When an adsorbed CH3C layer on the Si-terminated (210) surface of TiSi (lattice constants b < c < a) (0.97 nm² cell) is calculated with RPBE//rev-vdW-DF2 (remark: not checked against measurements; the surface itself rearranges), the integral formation energy per adsorbate at 10.3 nm⁻², CH4(g)/H2(g) references is 3.40 eV.
We ran RPBE//rev-vdW-DF2 on an adlayer of atomic Al on Al-terminated γ-TiAl(110) (1.37 nm² cell) (remark: not checked against measurements; lies above a mixture of thinner and denser layers in rev-vdW-DF2) and found that its E_form per adsorbate (mean, 2.2 nm⁻², μ_Al = bulk Al) is -0.03 eV, its E_form per adsorbate (mean, 4.4 nm⁻², μ_Al = bulk Al) is -0.05 eV, its E_form per adsorbate (mean, 6.6 nm⁻², μ_Al = bulk Al) is -0.07 eV, its E_form per adsorbate (mean, 13.1 nm⁻², μ_Al = bulk Al) is -0.09 eV and its E_form per adsorbate (mean, 15.3 nm⁻², μ_Al = bulk Al) is -0.09 eV.
When an adlayer of CH3C on Ru(10-15) (1.35 nm² cell) is calculated with r2SCAN+rVV10//rev-vdW-DF2, the integral formation energy per adsorbate at 10.3 nm⁻², CH4(g)/H2(g) references is 1.56 eV, the integral formation energy per adsorbate at 11.1 nm⁻², CH4(g)/H2(g) references is 1.71 eV and the integral formation energy per adsorbate at 11.8 nm⁻², CH4(g)/H2(g) references is 1.89 eV.
We ran optB88-vdW//rev-vdW-DF2 on an adlayer of CH on W(110) (1.14 nm² cell) and found that its integral formation energy per adsorbate at 14.1 nm⁻², CH4(g)/H2(g) references is 0.99 eV.
When Hf adatom layer on Hf/N-terminated HfN(100) (1.03 nm² cell) is calculated with r2SCAN+rVV10//rev-vdW-DF2 (remark: not checked against measurements; the program warned about an electronic state; may be too high, as it was run without spin), the E_form per adsorbate (mean, 12.7 nm⁻², μ_Hf = bulk Hf) is 0.23 eV.
We ran rev-vdW-DF2 on an adlayer of SiH on Ni/Si-terminated NiSi(010) (axes b < a < c) (1.16 nm² cell) (remark: not checked against measurements) and found that its integral formation energy per adsorbate at 0.9 nm⁻², SiH4(g)/H2(g) references is -0.85 eV, its integral formation energy per adsorbate at 6.9 nm⁻², SiH4(g)/H2(g) references is -0.99 eV and its integral formation energy per adsorbate at 13.9 nm⁻², SiH4(g)/H2(g) references is -0.47 eV.
We ran rev-vdW-DF2 on an adlayer of Cp on Ir(211) (1.09 nm² cell) (remark: not checked against measurements) and found that its integral formation energy per adsorbate at 0.9 nm⁻², CH4(g)/H2(g) references is 3.14 eV, its integral formation energy per adsorbate at 1.8 nm⁻², CH4(g)/H2(g) references is 3.26 eV, its integral formation energy per adsorbate at 2.7 nm⁻², CH4(g)/H2(g) references is 3.52 eV and its integral formation energy per adsorbate at 3.7 nm⁻², CH4(g)/H2(g) references is 4.10 eV.
We ran r2SCAN+rVV10//rev-vdW-DF2 on the I(ad) layer on Sc/Si-terminated ScSi(010) (cell edges c < a < b) (1.16 nm² cell) (remark: not checked against measurements; the program warned about an electronic state) and found that its E_form per adsorbate (mean, 6.0 nm⁻², I2(g) reference) is -2.47 eV and its E_form per adsorbate (mean, 6.9 nm⁻², I2(g) reference) is -2.35 eV.